Simulation summary

Task: estimate the rev-vdW-DF2 result for the CNC(CH2)NC adsorbate on Ru(0001) (remark: this method missed its lab check).
Answer: E_form (ref. CH4(g), NH3(g), H2(g)) 5.25 eV

Q: What does r²SCAN+rVV10 give for a substrate-free HfO2 film 2 cation layers thick, cut parallel to the (101) plane of the tetragonal P42/nmc crystal (planes indexed in a 3.6 Å × 3.6 Å × 5.2 Å cell, no surface passivation, after in-plane cell relaxation, using pre-relaxation areas) (remark: not checked against measurements; the film left that phase as it relaxed, and what it became depends on the search)?
A: The mean cation Bader charge Q_B in cation layer 1 from the surface, averaged over the upper and lower faces is 2.66 e.

Q: What does r²SCAN-D4//ωB97X-D3(BJ) give for gaseous Mn(CO)3 (name: tricarbonylmanganese) (remark: the doublet is spin-contaminated, so the true gap may differ much)?
A: The ΔE_elec (doublet − quartet) is 0.26 eV.

Task: estimate the r2SCAN result for off-center C on Si's site in Pt2Si in I4/mmm (remark: not checked against measurements).
Answer: formation energy relative to the most stable C site in the extreme Pt-rich limit, where a native defect has zero formation energy 0.00 eV, formation energy relative to the most stable C site in the extreme Si-rich limit, where a native defect has zero formation energy 3.05 eV and defect formation energy relative to the lowest-energy C site, with chemical potentials halfway between their extremes 0.76 eV

Task: estimate the PBEsol ΔSCF on HSE06+D3(BJ) geometries result for an O atom (bonded to 4 Hf at 2.09 to 2.43 Å; 2.6 Å from the defect's centre; 3.0 Å into the amorphous HfO2 from the interface) at an O dangling bond (backed by two Hf) (charge -1; 1.2 Å into the amorphous HfO2 from the interface) in a stack of amorphous HfO2 on monolayer MoS2 (remark: atoms' shifts narrowly missed their lab check; one small model of the interface).
Answer: O 1s binding energy shift relative to the average inside the defect-free amorphous HfO2 -0.32 eV, initial-state part of ΔE_B(O 1s) w.r.t. the mean E_B of interior sites in amorphous HfO2 with the defect absent -0.37 eV and O 1s final-state shift, referenced to the mean peak position in the interior of the pristine amorphous HfO2 0.05 eV

Q: What does r2SCAN give for an O atom (bonded to 4 Zn; 3.80 Å from the defect) at interstitial H (charge +1; as a hydroxyl; nearest metals Zn at 2.4 Å, Zn at 2.5 Å, Zn at 2.5 Å, Zn at 2.6 Å and Ga at 2.8 Å) in non-crystalline In–Ga–Zn oxide with [In]:[Ga]:[Zn] = 1:3:6 (remark: such values missed their lab check; a learned potential made the glass)?
A: The ¹⁷O quadrupole coupling constant (C_Q) is 3.25 MHz and the EFG asymmetry parameter η is 0.56.

Task: estimate the HSE06 on r²SCAN geometries result for a Ga atom (neighbours O at 1.80, 1.84 and 1.85 Å; nearest metal Zn at 2.76 Å; 1.69 Å from the defect) with the most spin in its sphere at an O vacancy (charge +1; the missing O was bonded to 1 In, 1 Ga and 2 Zn; nearest metals Ga at 1.7 Å, Zn at 2.3 Å, In at 2.4 Å, Zn at 2.5 Å and Zn at 3.3 Å) in non-crystalline In–Ga–Zn oxide with [In]:[Ga]:[Zn] = 4:1:1 (remark: not checked against measurements; a learned potential made the glass; it may ionize in a larger cell; this method's Ga and In couplings were 30 to 70% too small in two measured radicals; the isotropic part lacks core polarization; this form is never the stable one in HSE06).
Answer: A_iso(⁶⁹Ga) 1318 MHz, ⁶⁹Ga principal hyperfine coupling (smallest in magnitude) 1260 MHz, principal value of A(⁶⁹Ga) with the second-largest magnitude 1261 MHz and largest-magnitude ⁶⁹Ga A-tensor principal component 1434 MHz

Q: What does LAK + Landauer transport give for interstitial N at the Σ11 (113)[1-10] symmetric tilt grain boundary in L12 Al3Sc (0.9 solute atoms/nm²) (remark: the same calculation in r2SCAN missed its lab check on pure metals' clean boundaries; may not be converged)?
A: The added area-specific resistance vs. the undoped boundary is 0.13 fΩ m², the resistance–area product (RA) is 1.91 fΩ m², the mean reflection coefficient for electrons is 52.1 % and the Landauer–Büttiker conductance per unit area is 0.2733 ×10¹⁵ S/m².

Q: What does LAK on r²SCAN geometries give for a Zn atom (bonded to 4 O; 3.96 Å from the defect) at an O vacancy (charge +2; the missing O was bonded to 3 In and 1 Zn; nearest metals Zn at 1.7 Å, In at 2.6 Å, In at 2.7 Å, In at 2.8 Å and Zn at 3.2 Å) in amorphous ternary oxide containing indium and zinc in a mole ratio of 1 to 3 (remark: such values missed their lab check; a learned potential made the glass; includes a lasting rearrangement of the glass)?
A: The C_Q (e²qQ/h) of ⁶⁷Zn is 25.4 MHz.

Task: estimate the ωB97X-D3(BJ) result for gaseous TaCl2Br2 (name: dibromodichlorotantalum).
Answer: zero-point energy correction 0.112 eV, lowest harmonic vibrational wavenumber 58 1/cm and highest ν_harm 413 1/cm

Q: What does LAK give for a vacancy on an O site in a stack of m-HfO2(010) with W(110) electrodes on both sides (1.7 angstrom from the electrode's outer atomic plane at interface no. 1, bonding partners 1 Hf and 2 W, 9.4×10¹³ per square centimetre) (remark: one site in one model; not checked against measurements)?
A: The formation energy with the electron reservoir at the electrode Fermi level and O2 molecules as the atomic reservoir is 4.46 eV, the energy cost of moving oxygen from this site to an interstitial site deep in the electrode (negative when favourable) is 5.26 eV and the energy to move O from this site to the nearer interface (negative if favorable) is -0.41 eV.

Q: What does transition-state theory on ωB97M-V//PBE0-D3(BJ) give for the gas-phase reaction SeH(NMe2) → Se + HNMe2 (remark: not checked against measurements; the products need a change of spin)?
A: The lg(k∞/s⁻¹) at T = 200 °C is -2.8, the lg(k∞/s⁻¹) at T = 300 °C is 0.0 and the lg(k∞/s⁻¹) at T = 400 °C is 1.9.

Task: estimate the binary-encounter-Bethe (BEB) theory on Hartree-Fock orbitals with an ωB97M-V threshold result for gaseous InF(NH2) (name: amidofluoroindium) (remark: not checked against measurements).
Answer: total ionization cross section at an incident electron energy of 10 eV 0.115 Å², total ionization cross section at an incident electron energy of 12 eV 0.399 Å², total ionization cross section at an incident electron energy of 15 eV 0.970 Å², total ionization cross section at an incident electron energy of 20 eV 2.31 Å², total ionization cross section at an incident electron energy of 30 eV 4.29 Å² and total ionization cross section at an incident electron energy of 50 eV 6.39 Å²

Q: What does r²SCAN + SOC + Boltzmann transport with a constant mean free path give for PdIn in Pm-3m (r2SCAN structure) (remark: the same calculation in r2SCAN missed its lab check)?
A: The apparent carrier concentration from the magnitude of the mean Hall coefficient at 295 K is 9.57 ×10²² cm⁻³ and the μ_H/λ at 295 K (mean free path λ in nm) is 0.720 cm² V⁻¹ s⁻¹.

Task: estimate the LAK on r²SCAN geometries result for a Ga atom (bonded to 5 O; 3.87 Å from the defect) at interstitial H (charge +1; as a hydroxyl; nearest metals Ga at 2.3 Å, Ga at 2.5 Å, Zn at 2.6 Å, In at 2.7 Å and Zn at 3.2 Å) in non-crystalline In–Ga–Zn oxide with [In]:[Ga]:[Zn] = 2:2:1 (remark: such values missed their lab check; a learned potential made the glass).
Answer: ⁷¹Ga quadrupolar coupling constant C_Q -20.4 MHz

Q: What does rev-vdW-DF2 give for substitutional Cr on the Hf site in freestanding 1T-HfSe2 monolayer (remark: depends on the cell's size; a lower bound, as the guest's own compounds aren't counted; not checked against measurements)?
A: The E^f(q = 0) at the Hf-rich limit, Cr chemical potential set by bulk bcc Cr is 2.87 eV and the E^f(q = 0) at the Se-rich limit, Cr chemical potential set by bulk bcc Cr is -0.95 eV.

Task: estimate the r²SCAN + SOC + Boltzmann transport with a constant mean free path result for PtPb2 in I4/mcm (r2SCAN structure) (remark: the same calculation in r2SCAN missed its lab check; the mean Hall coefficient's sign depends on the scattering that is assumed).
Answer: normal Hall coefficient at 295 K (low field along a, negative for n-type conduction) 1.99 ×10⁻¹⁰ m³/C, ordinary part of the weak-field Hall coefficient at 295 K for H//c (R_H < 0 if electron-like) 0.858 ×10⁻¹⁰ m³/C and ordinary Hall effect (OHE) coefficient averaged over orientations at 295 K (weak field, negative for electrons) 1.61 ×10⁻¹⁰ m³/C

Task: estimate the r²SCAN+rVV10 result for Ir_6 on β-Si3N4(10-10) (4.5 NH2 nm⁻² and 4.5 NH nm⁻²) (unreacted adsorbed state) (remark: this method missed its lab check; may include a change of the surface itself; an atom lies within the surface; the program warned about an electronic state; the flat form isn't level).
Answer: energy of the heaped or upright form less the flat-lying form -0.39 eV

Q: What does transition-state theory on RPBE//r²SCAN+rVV10 give for the reaction O-H* + O-Mg(C5H5)* → (O)2Mg* + CpH (later ligand exchange; following O-H* + MgCp2 → O-Mg(C5H5)* + CpH; the grafted Mg is bonded to one O and two OH of the surface) on hydroxyl-terminated α-Al2O3(0001), 15.3 bridging OH per nm² (cell cross-section 1.37 nm² parallel to the surface) (remark: r2SCAN+rVV10 missed its lab check on barriers; the products lie above the transition state)?
A: The decadic logarithm of the kinetic constant for passing over the barrier, k in s⁻¹, at 100 °C is 1.2, the decadic logarithm of the kinetic constant for passing over the barrier, k in s⁻¹, at 200 °C is 3.6, the decadic logarithm of the kinetic constant for passing over the barrier, k in s⁻¹, at 300 °C is 5.1 and the decadic logarithm of the kinetic constant for passing over the barrier, k in s⁻¹, at 400 °C is 6.2.

Task: estimate the r²SCAN-D4//ωB97X-D3(BJ) result for the EI fragmentation MoO2(NH2) + e⁻ → [NH2]⁺ + MoO2 + 2e⁻ (gas phase) (remark: not checked against measurements).
Answer: thermochemical onset at 0 K 15.20 eV

Task: estimate the HSE06 (partly with r²SCAN force constants) + T-matrix and Boltzmann transport result for Er on the Si site (ErSi) in zinc-blende Ge0.5Si0.5 in F-43m, No. 216 (ordered model, q = +1, Er relaxed off-site, without phonon–carrier scattering, n_def = 1×10²⁰ cm⁻³) (remark: the same calculation in r2SCAN missed its lab check on dopants that give free carriers; rough, as its electronic state depends on the k-points; the real, disordered material conducts heat much less well).
Answer: average mass-only phonon-defect scattering rate at 0.5 THz 0.037 ns⁻¹, average mass-only phonon-defect scattering rate at 1 THz 0.78 ns⁻¹, average mass-only phonon-defect scattering rate at 1.5 THz 7.3 ns⁻¹, average mass-only phonon-defect scattering rate at 2 THz 89 ns⁻¹, average mass-only phonon-defect scattering rate at 3 THz 57 ns⁻¹ and average mass-only phonon-defect scattering rate at 4 THz 34 ns⁻¹

Task: estimate the r²SCAN+rVV10 result for the (10-10)-oriented 180° domain wall in Al0.667Lu0.333N with the wurtzite structure (inversion boundary IDB* with zigzag structure, one sample of random alloy disorder on 216 sites) (remark: not checked against measurements).
Answer: E_DW 162 mJ/m² and average barrier to domain-wall displacement by one step with the wall constrained to stay planar 374 mJ/m²

Q: What does RPBE ΔSCF on r²SCAN+rVV10 geometries give for a C atom (in C4H12NSi; bonded to 3 H and N; one of 2 alike) of reacted SiMe3(NMe2) (split into C4H12NSi (on Mo) and CH3 (on Mo)) on uncovered (110) face of molybdenum (coverage 0.89 × 10¹⁴ cm⁻²) (remark: not checked against measurements; other products may be lower)?
A: The shift in carbon 1s binding energy, after adding the work function of the surface without adsorbate, from that of C bonded to 3 H and one N in N,N-dimethyltrimethylsilylamine vapour is -1.04 eV.

Task: estimate the r²SCAN-D4//ωB97X-D3(BJ) result for gas-phase SnCl2(NH2)⁺ production via e⁻ + SnCl2(NH2)2 → SnCl2(NH2)⁺ + NH2 + 2e⁻ (remark: not checked against measurements).
Answer: thermochemical onset at 0 K 10.90 eV